* gas-phase oxygen transfer Ru(tmm)(CO)2 + N2O → RuO(tmm)(CO)2 + N2, tmm: trimethylenemethane: PBE0-D3(BJ)//ωB97X-D3(BJ) (remark: the same calculation in ωB97M-V missed its lab check on activation energies) 298 K activation enthalpy for the singlet channel measured from the separated-reactant asymptote 135.1 kJ/mol